DFT results

Crystal	Symmetry	System	Theory	Result
Ge1 Li1 Lu1 Pt1	F-43m	using the LiLuNiGe cell parameters	MACE-MPA-0 (machine-learned potential)	bulk modulus B 210 GPa
Nb1 O3 Pb1	Pm-3m	-	DFT (LDA)	density of states within about 0.2 eV of the Fermi energy 0.407 states/eV per atom